Sc2Pd4CuSn [R-3m] by r2SCAN meta-GGA -> heat of formation -0.75 eV atom⁻¹